Formula & Method & lg(k$_{fwd}$/s⁻¹) at 200 °C & lg(k$_{fwd}$/s⁻¹) at 300 °C & lg(k$_{fwd}$/s⁻¹) at 400 °C & log10 of the reverse rate coefficient in s⁻¹ per surface site at 300 °C, for unit coverages of the reacting species \\
\hline
the reaction CH3C(O)2CHC(CH2)O* → CH3C(O)2CHC(CH)O* + H* on Mo(110) & harmonic transition-state theory on RPBE//rev-vdW-DF2 & 6.2 & 7.4 & 8.3 & 4.0 \\